Compound; Symmetry; Theory; Result
VInCdF6; C2; r2SCAN+U; "electrons per atom (filled shells, V 3d) 2.9; band centre from the valence band top (filled shells, V 3d) -2.39 eV; electrons per atom (filled shells, F 2p) 5.7; band centre from the valence band top (filled shells, F 2p) -4.80 eV"
NiSn2Te2F2; P-4m2; r²SCAN; "electrons per atom (filled shells, Te 5s) 1.8; band centre from the Fermi level (filled shells, Te 5s) -11.51 eV; electrons per atom (filled shells, Te 5p) 4.4; band centre from the Fermi level (filled shells, Te 5p) -3.00 eV; electrons per atom (filled shells, F 2p) 5.6; band centre from the Fermi level (filled shells, F 2p) -5.95 eV"
MgAg7F12; R-3; r²SCAN; "electrons per atom (filled shells, Ag 4d) 9.6; band centre from the Fermi level (filled shells, Ag 4d) -2.18 eV; electrons per atom (filled shells, F 2p) 5.7; band centre from the Fermi level (filled shells, F 2p) -4.06 eV"
Fr2PoBr6; Fm-3m; r2SCAN+rVV10; "electrons per atom (filled shells, Po 6p) 2.7; electrons per atom (filled shells, Br 4p) 5.5; band centre from the valence band top (filled shells, Br 4p) -1.15 eV"
YNiAl4; Cmcm; r²SCAN; "electrons per atom (filled shells, Y 4d) 2.4; band centre from the Fermi level (filled shells, Y 4d) -2.51 eV; electrons per atom (filled shells, Ni 3d) 8.9; band centre from the Fermi level (filled shells, Ni 3d) -2.61 eV; electrons per atom (filled shells, Al 3p) 2.2; band centre from the Fermi level (filled shells, Al 3p) -3.52 eV"
Pb2NiZr6; P-62m; r²SCAN; "electrons per atom (filled shells, Zr 4d) 3.1; band centre from the Fermi level (filled shells, Zr 4d) -1.42 eV; electrons per atom (filled shells, Ni 3d) 8.7; band centre from the Fermi level (filled shells, Ni 3d) -2.57 eV; electrons per atom (filled shells, Pb 6s) 1.4; band centre from the Fermi level (filled shells, Pb 6s) -9.19 eV"
Ti4FeMgO10; Amm2; r2SCAN+U; "electrons per atom (filled shells, Fe 3d) 6.1; band centre from the valence band top (filled shells, Fe 3d) -3.50 eV; electrons per atom (filled shells, Ti 3d) 1.9; band centre from the valence band top (filled shells, Ti 3d) -4.94 eV; electrons per atom (filled shells, O 2p) 5.0; band centre from the valence band top (filled shells, O 2p) -4.18 eV"
YTlGeCl6; P312; r2SCAN+rVV10; "electrons per atom (filled shells, Tl 6s) 2.0; band centre from the valence band top (filled shells, Tl 6s) -3.20 eV; electrons per atom (filled shells, Tl 6p) 0.7; electrons per atom (filled shells, Y 4d) 1.6; electrons per atom (filled shells, Ge 4s) 2.0; band centre from the valence band top (filled shells, Ge 4s) -5.50 eV"